When monoclinic In2CrO3 [#8] is calculated with r2SCAN+U, the formation energy from the elements is -1.65 eV/atom.
We ran r2SCAN+rVV10 on K7P3 [P63/mmc] and found that its formation energy from the elements is -0.39 eV/atom.
When monoclinic Cu3VO5 [#10] is calculated with r2SCAN+U, the formation energy from the elements is -1.36 eV/atom.
We ran r²SCAN on orthorhombic GaGe3N5 [#33] and found that its formation energy from the elements is -0.22 eV/atom.